With r2SCAN meta-GGA, we obtain for orthorhombic TaGeSi (space group Fdd2, No. 43) a distance from silicon to the furthest atom in its first coordination sphere of 3.313 Å. Calculations on monoclinic Hf2ZrTiSi4 (space group Pm, No. 6) (biaxially strained by -1.6% in the (010) plane) with r2SCAN meta-GGA yield a distance from silicon to the furthest atom in its first coordination sphere of 2.854 Å and an ε_⊥ (normal to the (010) plane) of 1.190 %. Calculations on TaWSi4 (space group C2/m) (-1.2% biaxial strain in the (010) plane) with DFT (PBE) yield a distance from silicon to the furthest atom in its first coordination sphere of 2.684 Å and an ε_⊥ (normal to the (010) plane) of 0.871 %. With DFT (PBE), we obtain for Pt2Pd2GeSi3 (space group Pm) (-0.5% biaxial strain in the (001) plane) a distance from silicon to the furthest atom in its first coordination sphere of 2.893 Å and an ε_⊥ (normal to the (001) plane) of 0.566 %.